r²SCAN predicts that an O atom (bonded to 2 In and 2 Zn at 1.99 to 2.16 Å) in a-InGaZnO (In:Ga:Zn = 1:3:6) (defect-free, quenched sample 8) (remark: such values missed their lab check; a learned potential made the glass) has an electric quadrupole coupling constant C_Q of the O-17 nucleus of -1.75 MHz and a quadrupole asymmetry parameter η of 0.41. r²SCAN gives an O atom (bonded to 3 In and 1 Zn at 1.94 to 2.47 Å) in amorphous oxide of In and Zn in the atomic ratio 1:2 (defect-free, quenched sample 7) (remark: such values missed their lab check; a learned potential made the glass) an electric quadrupole coupling constant C_Q of the O-17 nucleus of 2.83 MHz and a quadrupole asymmetry parameter η of 0.19. r²SCAN predicts that an O atom (bonded to 3 In and 1 Ga at 1.86 to 2.40 Å) in amorphous In-Ga oxide (In:Ga = 3:1) (defect-free, quenched sample 7) (remark: such values missed their lab check; a learned potential made the glass) has an electric quadrupole coupling constant C_Q of the O-17 nucleus of -2.97 MHz and a quadrupole asymmetry parameter η of 0.31. r²SCAN gives an O atom (bonded to 3 In and 1 Zn at 1.95 to 2.25 Å) in a-InGaZnO (In:Ga:Zn = 4:1:1) (defect-free, quenched sample 5) (remark: such values missed their lab check; a learned potential made the glass) an electric quadrupole coupling constant C_Q of the O-17 nucleus of 4.54 MHz and a quadrupole asymmetry parameter η of 0.72. HSE06 on r2SCAN geometries gives an O atom (bonded to 1 In and 2 Ga; 3.03 Å from the defect) at an O vacancy holding one H (charge -1; as H on metal; the missing O was bonded to 2 In, 1 Ga and 1 Zn; nearest metals Zn at 1.8 Å, Ga at 2.0 Å, In at 2.2 Å, In at 2.6 Å and In at 3.3 Å) in a-InGaZnO (In:Ga:Zn = 3:2:1) (remark: such values missed their lab check; a learned potential made the glass; it may ionize in a larger cell; metals trap two of the electrons, and in HSE06 such forms are almost never as stable as charge +1; includes a lasting rearrangement of the glass) an electric quadrupole coupling constant C_Q of the O-17 nucleus of 5.83 MHz. LAK on r2SCAN geometries gives an O atom (neighbours Zn at 1.94 Å (which has 5 O), In at 1.98 Å (6 O), In at 2.03 Å (6 O); 2.8 Å from the defect) at interstitial H (charge -1; as H on metal; nearest metals Ga at 1.6 Å, Zn at 1.9 Å, Zn at 3.1 Å, In at 3.2 Å and In at 3.3 Å) in a-InGaZnO (In:Ga:Zn = 2:1:3) (remark: such values missed their lab check; a learned potential made the glass; usually not the lowest form at this charge; includes a lasting rearrangement of the glass) an electric quadrupole coupling constant C_Q of the O-17 nucleus of 4.06 MHz and a quadrupole asymmetry parameter η of 0.31. r²SCAN predicts that an O atom (bonded to 3 In at 2.07 to 2.15 Å) in amorphous In-Ga-Zn oxide (In:Ga:Zn = 10:1:1) (defect-free, quenched sample 7) (remark: such values missed their lab check; a learned potential made the glass) has an electric quadrupole coupling constant C_Q of the O-17 nucleus of 5.58 MHz and a quadrupole asymmetry parameter η of 0.48. HSE06 on r2SCAN geometries gives an O atom (bonded to 2 Ga and 1 Zn; 2.93 Å from the defect) at interstitial H (charge -1; as H on metal; nearest metals Ga at 1.6 Å, Zn at 1.7 Å, Zn at 2.7 Å, Ga at 2.7 Å and Ga at 3.2 Å) in amorphous oxide of Ga and Zn in the atomic ratio 1:1 (remark: such values missed their lab check; a learned potential made the glass; usually not the lowest form at this charge; includes a lasting rearrangement of the glass) an electric quadrupole coupling constant C_Q of the O-17 nucleus of 4.83 MHz.